When monoclinic Sc3Y3P2As3Sb in Cm is calculated with DFT-PBEsol, the heat of formation is -1.4 eV/atom. When tetragonal Ag3MnS4 in I-42m is calculated with DFT (r2SCAN), the net magnetic moment μ is 0.3 Bohr magnetons per atom. We ran DFT-PBEsol on rhombohedral In4AuNi2 (10-11) in R-3m (3.6 Å film) (remark: doubtful) and found that its average DOS within approximately ±0.2 eV of the Fermi level is 0.483 states/eV per atom. We ran MACE-MPA-0 (machine-learned potential) on triclinic Ga2MgS2Te2 in P1 and found that its V/N is 28 Å³ per atom.